* Ga₂AlAs₃ in I4̄m2, Ge_As (next to 2 Al and 2 Ga), doped with 6.67% germanium and biaxially strained by -1.2% in the (001) plane: DFT (PBEsol) a-axis lattice constant 3.963 angstrom, unit cell dimension c 17.33 angstrom, average of the 4 shortest interatomic distances from the doping site 2.428 angstrom, ΔV_atom/V_atom 0.254 %